Computed values

formula; system; functional; remark; C_Q(¹⁷O) [MHz]
amorphous InGaZnO4 of low density (5.24 g/cm³); O atom (bonded to 1 In and 3 Zn at 1.92 to 2.17 Å), defect-free, quenched sample 5; LAK on r2SCAN geometries; "such values missed their lab check; a learned potential made the glass"; -1.95